Formula	Symmetry	System	Theory	Calculated maximum bandgap in the neighbourhood of the Fermi energy [eV]	Calculated occupied-unoccupied gap [eV]
La2YScO6	Pm	neutral La vacancy (site 2 of 2), 30-atom cell	DFT (r2SCAN)	3.149	1.031